Computed values

According to HSE06+D3(BJ), CdHg3O4 (cadmium mercury oxide) (Pm) has a median energy of optical excitations of 6.120 eV.

At the HSE06 level, YGa3Al2N6 (yttrium gallium aluminum nitride) (P2) shows a median energy of optical excitations of 8.338 eV.